Computed values

Hf2Ti2NbN5 (Cm) / DFT-r2SCAN (remark: doubtful: it includes the strain energy of another functional's geometry) / enthalpy of formation -1.79 eV atom⁻¹
trigonal Ga3AsSb2 (P3m1, #156) / MACE-MPA-0 (machine-learned potential) / enthalpy of formation -0.20 eV atom⁻¹
InAl2P3 (R3) / DFT-PBEsol (remark: doubtful: it includes the strain energy of another functional's geometry) / enthalpy of formation -0.44 eV atom⁻¹
PbPSe3 (P21/c) / DFT-PBEsol (remark: doubtful: it includes the strain energy of another functional's geometry) / enthalpy of formation -0.30 eV atom⁻¹
orthorhombic ScB5P6 (Amm2, #38) / DFT-PBE (remark: doubtful: it includes the strain energy of another functional's geometry) / enthalpy of formation 0.18 eV atom⁻¹
hexagonal CuLiSi (P-62m, #189) / DFT-r2SCAN (remark: doubtful: it includes the strain energy of another functional's geometry) / enthalpy of formation -0.08 eV atom⁻¹
rhombohedral Ga2AlScN4 (R3m, #160) / MACE-MPA-0 (machine-learned potential) / enthalpy of formation -0.78 eV atom⁻¹
monoclinic AlSc5N6 (C2/m, #12) / RPBE (remark: doubtful: it includes the strain energy of another functional's geometry) / enthalpy of formation -1.54 eV atom⁻¹
orthorhombic Sr2SCl2 (Ibam, #72) / PET-MAD-S 1.6+D3(BJ) (machine-learned potential) / enthalpy of formation -2.60 eV atom⁻¹
As3Ga3N4Sb2 (P3m1) / rVV10 / enthalpy of formation 0.08 eV atom⁻¹
rhombohedral ZnSnSe2 (R-3m, #166) / DFT-PBE (remark: doubtful: it includes the strain energy of another functional's geometry) / enthalpy of formation -0.38 eV atom⁻¹
zinc-blende HfN / DFT-PBE / enthalpy of formation -1.46 eV atom⁻¹ [observed: HfN (cubic, Fm-3m): formation enthalpy -373.6 kJ/mol (298 K)]
BaEuTi2O6 (I-42m) / MACE-MPA-0 (machine-learned potential) / enthalpy of formation -3.25 eV atom⁻¹
PdCo3GeSi3 (Pm) / rev-vdW-DF2 (remark: doubtful: it includes the strain energy of another functional's geometry) / enthalpy of formation -0.46 eV atom⁻¹
trigonal WNbS3Se (P3m1, #156) / DFT (LDA) (remark: doubtful: it includes the strain energy of another functional's geometry) / enthalpy of formation -1.08 eV atom⁻¹
SnGeO4 (Pnc2) / AM05 / enthalpy of formation -1.54 eV atom⁻¹